Simulation summary

r2SCAN+rVV10 with HSE06 band edges gives a Fm-3m Co2MnAl(110)/F-43m BAs(110) Schottky contact (remark: this method failed a lab check: a barrier's change between two metals on one substrate) an electron Schottky barrier of 1.22 eV and a hole Schottky barrier of 0.54 eV.
r2SCAN with HSE06 band edges gives V2C deposited on CdS(0001) (remark: this method failed its lab check) an electron Schottky barrier of 0.10 eV and a hole Schottky barrier of 2.06 eV.
r2SCAN+rVV10 with HSE06 band edges gives a Fm-3m ThN(100)/R3m GeTe(11-20) Schottky contact (remark: this method failed a lab check: a barrier's change between two metals on one substrate) an electron Schottky barrier of 0.55 eV.
r2SCAN with HSE06 band edges gives VRh deposited on Si(110) (remark: this method failed its lab check) an electron Schottky barrier of 0.59 eV and a hole Schottky barrier of 0.53 eV.